{"formula": "GeBiSbS4", "case": "sheet", "xc": "r2SCAN+rVV10", "remark": "doubtful", "ionization energy [eV]": 5.86}